Calculated properties

NaSH (P4/nmm) by PBEsol+D3(BJ) => energy relative to the Pbcm structure 34.21 meV/atom